DFT results

## wurtzite AlN (P63mc), B on Al's site next to interstitial H, in its lowest form at each charge
HSE06 results
remark: not checked against measurements
lowest principal value of the elastic dipole (positive if it expands the crystal) (charge -1, Fermi level at the valence band top): -10.5 eV
middle principal value of the elastic dipole (positive if it expands the crystal) (charge -1, Fermi level at the valence band top): -3.1 eV
highest principal value of the elastic dipole (positive if it expands the crystal) (charge -1, Fermi level at the valence band top): 8.0 eV

## amorphous Al2O3 with 7.2 OH/nm², reaction PCl3 → PCl2* + Cl*, 10 Pa gas pressure, 1.11 nm² cell
transition-state theory on rev-vdW-DF2//r²SCAN+rVV10 results
remark: this method missed its lab check on sticking probabilities; a lower path may exist; includes a surface proton's move; one patch of a glass that a learned potential made; the slab has a lower form; with estimated vibrations
log10 of the rate constant of the reaction from the adsorbed state in s⁻¹ (250 °C): 2.7

## Ti-alloyed polar Pca2₁ HfO2 with Ti on 18.8% of cation sites, zero external stress, single Hf26Ti6O64 SQS cell, concerted ferroelectric switching by O migration across the cation layers via Pbcm
r²SCAN+rVV10 results
volume per cation site (at the transition state): 31.57 Å³
calculated band gap (at the transition state): 3.27 eV

## formation of SiHCl2 and H2 from SiH2Cl2 and a free H atom via gas-phase abstraction
transition-state theory with Eckart tunneling on ωB97M-V//ωB97X-D3(BJ) results
log10 of the reaction probability per collision (100 °C, high-pressure limit): -3.7
log10 of the reaction probability per collision (200 °C, high-pressure limit): -3.2
log10 of the reaction probability per collision (300 °C, high-pressure limit): -2.9
log10 of the reaction probability per collision (400 °C, high-pressure limit): -2.7

## LaIr2Ge2 (P4/nmm), r2SCAN structure
LAK results
mean Fermi velocity: 4.93 ×10⁵ m/s

## clean Si(100)-p(2×2) with buckled dimers, surface Si atom (bonded to 3 Si, and to N of the adsorbate; 0.5 Å below the adsorbate-free surface's top heavy atom) beside intact adsorbed benzotriazole, surface concentration Γ = 0.85 nm⁻²
r²SCAN+rVV10 results
shortest bond length Si-Si: 2.34 Å
longest bond length Si-Si: 2.37 Å
bond length Si-N (to the adsorbate): 1.90 Å

## rutile TiO2 supercell (8 formula units) with 1 Nd substituting for Ti and 1 F for O, space group P1, lowest-energy configuration sampled, fully relaxed at zero pressure, a ≤ b in the parent rutile frame
r²SCAN+rVV10 results
remark: not checked against measurements; the rutile cell is partly reconstructed; the cell is polar, so this may be a frozen ferroelectric's response; undoped rutile TiO2 comes out much too soft; includes local shifts around the defects
ionic polarization from formal charges: 5.9 μC/cm²

## amorphous ternary oxide containing gallium and zinc in a mole ratio of 5 to 1, Ga atom (bonded to 4 O at 1.80 to 1.89 Å), pristine structure from quench run 1
r²SCAN results
remark: such values missed their lab check; a learned potential made the glass
quadrupole coupling C_Q of ⁷¹Ga: 9.3 MHz
field-gradient asymmetry η: 0.25

## gaseous W(OH)4, name: tetrahydroxotungsten
CCSD(T)//ωB97X-D3(BJ) results
remark: not checked against measurements
vertical ionization energy: 7.33 eV
adiabatic ionization energy: 6.74 eV
adiabatic electron affinity: 0.89 eV
anion vertical detachment energy: 1.47 eV

## gas-phase dissociative electron attachment e⁻ + Ta(NtBu)F2 → TaF2⁻ + NtBu
B2GP-PLYP-D3(BJ)//ωB97X-D3(BJ) results
remark: not checked against measurements; a ground state's spin is unsure
thermochemical threshold energy at 0 K: 4.87 eV

## gaseous BH3(NCMe), name: (acetonitrile)trihydridoboron
ωB97M-V//ωB97X-D3(BJ) results
remark: not checked against measurements
vertical ionization energy: 10.25 eV
adiabatic ionization energy: 8.77 eV
adiabatic electron affinity: 0.09 eV
anion vertical detachment energy: 1.50 eV

## gas-phase dissociation AlMe2(NiPr2) → AlMe2 + NiPr2
B2GP-PLYP-D3(BJ)//ωB97X-D3(BJ) results
remark: not checked against measurements
bond dissociation energy at 0 K: 3.99 eV

## gas-phase reaction TaCp(CO)4 → Ta(CO)4 + Cp
a collision-limit estimate on PBE0-D3(BJ) with Lindemann falloff results
remark: not checked against measurements
log10 of an upper bound on the rate constant in s⁻¹ (300 °C, in 100 Pa of N2): -25.5

## reaction Ti(CH3)(NH3)Cp2* → Ti(CH3)(NH2)Cp2* + H* on N/Ti-terminated TiN(100)
optB88-vdW//rev-vdW-DF2 results
remark: this method puts whole depositions too far uphill
reaction energy (each species adsorbed separately): -0.32 eV

## monoclinic hafnium zirconium oxide HfZrO4 (Pc), Y_Hf center, total magnetization (μB): 2 for q = +1, 1 for q = 0, metastable minimum for q = 0
HISS results
remark: the same atoms are lower as another defect; such values missed their lab check
emission width at 0 K (electron capture at charge +1): 0.56 eV

## gas-phase reaction La(iPr-fmd)3 + NH3 → La(NH2)(iPr-fmd)2 + HiPr-fmd, iPr-fmd: N,N'-diisopropylformamidinato
transition-state theory on ωB97M-V//PBE0-D3(BJ) results
remark: not checked against measurements; the saddle lies below the separated products; the barrier from the reactants' complex may be much higher
log10 of the rate per molecule in s⁻¹ under 100 Pa of the co-reactant (200 °C): -1.9
log10 of the rate per molecule in s⁻¹ under 100 Pa of the co-reactant (300 °C): 0.4
log10 of the rate per molecule in s⁻¹ under 100 Pa of the co-reactant (400 °C): 1.9

## Zr/Ir(111) surface alloy with 0.25 ML Zr in the top layer
r²SCAN+rVV10 results
remark: the added element's arrangement is assumed
work function: 4.77 eV

## zirconium interstitial in amorphous Ta36Si14N50, relaxed from the largest voids, site-averaged
RPBE on r²SCAN geometries results
remark: the same calculation in r2SCAN missed its lab check; a learned potential made the glass; the glass settled further at some sites; single hops understate the barrier to diffusion
barrier of the easiest single hop: 1.78 eV
solution energy at the easiest hop's saddle (against bulk Zr): 0.22 eV

## gas-phase reaction GeH2(PH3)⁻ (weakly bound complex) → GeH2⁻ + PH3
ωB97M-V//ωB97X-D3(BJ) results
remark: not checked against measurements
dissociation energy at 0 K: 0.15 eV

## aqueous-phase hydrolysis of the Si-C linkage by H3O⁺ in the Si(OH)2F-CH3 cluster representing a low-κ organosilicate dielectric, explicit solvation by 3 further H2O, 1 mol dm⁻³ etchant, direct mechanism involving no adduct, as an alternative to the lowest route found
LC-ωPBE-D3(BJ)/SMD//B3LYP-D4 results
remark: this method missed its lab check; probably too high, as the hydronium must stay beside the bond
Gibbs energy barrier at 25 °C (largest rise from the reactants or any minimum reached first): 200.2 kJ/mol

## fragmentation of adsorbed CH3NH2 into CH3 and NH2 adspecies on Al-terminated RuAl(100)
rev-vdW-DF2 results
remark: this method missed its lab check; the program warned about an electronic state
activation barrier from the adsorbed reactant: 1.81 eV

## gas-phase reaction Ir(Me-amd)(chd) → Ir(Me-amd) + chd, Me-amd: N,N'-dimethylacetamidinato, chd: 1,3-cyclohexadiene
a collision-limit estimate on ωB97M(2)//PBE0-D3(BJ) results
remark: not checked against measurements
log10 of an upper bound on the high-pressure rate constant in s⁻¹ (200 °C): -27.9
log10 of an upper bound on the high-pressure rate constant in s⁻¹ (300 °C): -19.4
log10 of an upper bound on the high-pressure rate constant in s⁻¹ (400 °C): -13.4

## pristine am-InGaZnO4 surface, surface Zn atom (bonded to 4 O; 1.6 Å below the adsorbate-free surface's top heavy atom) beside reacted Ta(NMe2)5 (split into C8H24N4Ta (on Ga and O) and C2H6N (on Ga)), surface concentration Γ = 0.86 nm⁻²
r²SCAN ΔSCF on r²SCAN+rVV10 geometries results
remark: its lab check passed, but had no case like this; one small patch, and a learned potential made the glass; its calibration, in a metal, may not carry over; other products may be lower
core-level Zn 2p3/2 binding energy (from the vacuum level of the adsorbate-free surface, calibrated to one measured line): 1027.04 eV

## 5-layer stack of GaSe in AbbA BccB AbbA BccB AbbA stacking, registry given bottom first, anions in caps
HSE06 on r²SCAN+rVV10 geometries results
remark: not checked against measurements
valence band maximum relative to the vacuum above (at Γ): -5.661 eV
share of the valence band maximum on layer 1 from the bottom: 8 %
share of the valence band maximum on layer 2 from the bottom: 25 %
share of the valence band maximum on layer 3 from the bottom: 33 %
share of the valence band maximum on layer 4 from the bottom: 25 %
share of the valence band maximum on layer 5 from the bottom: 8 %